First-principles data

Task: estimate the PBEsol ΔSCF on r2SCAN+rVV10 geometries result for a Ru atom (in O3Ru; bonded to 3 O, and to Al of the surface) of reacted RuO4 (split into O3Ru (on Al) and O (on Al)) on bare (111)-oriented aluminum surface (adsorbate coverage of 0.91 per nm²) (remark: its lab check passed, but had no case like this; its calibration, in a metal, may not carry over; other products may be lower; less sure for a transition metal in a compound).
Answer: binding energy of the Ru 3d5/2 photoemission line (zero at the Fermi level, calibrated using one measured line) 280.36 eV

Q: What does RPBE ΔSCF on r2SCAN+rVV10 geometries give for a Ru atom (bonded to 6 C, and to 4 Co of the surface) of intact adsorbed RuCp2 on bare (0001)-oriented cobalt surface (adsorbate coverage of 1.19 per nm²) (remark: its lab check passed, but had no case like this; partly dissociated, with a bond stretched by over 18%; its calibration, in a metal, may not carry over; at best metastable, as a reacted form is lower; about the mean of a spin-split line; less sure for a transition metal in a compound)?
A: The binding energy of the Ru 3d5/2 photoemission line (zero at the Fermi level, calibrated using one measured line) is 279.66 eV.

Q: What does PBEsol ΔSCF on r2SCAN+rVV10 geometries give for a surface Ru atom (bonded to 9 Ru, and to Cl of the adsorbate; 1.2 Å below the adsorbate-free surface's top heavy atom; one of 2 alike) beside intact adsorbed WCl5 on Ru(0001), with a quarter layer of O in hcp hollows (2×2) (coverage 0.99 per nm²) (remark: its lab check passed, but had no case like this)?
A: The binding energy of the Ru 3d5/2 photoemission line (zero at the Fermi level, calibrated using one measured line) is 279.71 eV and the ΔBE(Ru 3d5/2) vs. the substrate peak is -0.29 eV.

Q: What does RPBE ΔSCF on r2SCAN+rVV10 geometries give for a Ru atom (bonded to 6 C, and to 4 W of the surface) of intact adsorbed RuCp2 on bare (110)-oriented tungsten surface (adsorbate coverage of 0.88 per nm²) (remark: its lab check passed, but had no case like this; partly dissociated, with a bond stretched by over 18%; its calibration, in a metal, may not carry over; less sure for a transition metal in a compound)?
A: The binding energy of the Ru 3d5/2 photoemission line (zero at the Fermi level, calibrated using one measured line) is 279.80 eV.

Q: What does PBEsol ΔSCF on r2SCAN+rVV10 geometries give for a surface Ru atom (bonded to 6 Al and 4 Ru, and to Ru of the adsorbate; 0.1 Å above the adsorbate-free surface's top heavy atom; Ru-Al 2.53 to 2.63 Å, Ru-Ru 2.98 to 3.10 Å, Ru-adsorbate Ru 3.02 Å) beside intact adsorbed (benzene)(1,3-cyclohexadiene)ruthenium on bare RuAl (110) substrate (adsorbate coverage of 1.00 per nm²) (remark: its lab check passed, but had no case like this; partly dissociated, with a bond stretched by over 18%; its calibration, in a metal, may not carry over; at best metastable, as a reacted form is lower)?
A: The binding energy of the Ru 3d5/2 photoemission line (zero at the Fermi level, calibrated using one measured line) is 278.68 eV.

Q: What does PBEsol ΔSCF on r2SCAN+rVV10 geometries give for a Ru atom (in HO4Ru; bonded to H and 4 O, and to 2 Si of the surface) of reacted RuO4 (split into HO3Ru (with H from the slab, on Si) and O (on Si)) on H–Si(110) (one Si–H bond per top-layer atom) (adsorbate coverage of 0.80 per nm²) (remark: its lab check passed, but had no case like this; its calibration, in a metal, may not carry over; other products may be lower; less sure for a transition metal in a compound)?
A: The Ru 3d5/2 binding energy (referenced to the vacuum level of the adsorbate-free surface, calibrated to one measured line) is 285.09 eV.